Computed values

formula  symmetry  theory  cell volume per atom [Å³/atom]
Ba4Sr8Mg3In  #107  GGA-PBEsol  45.2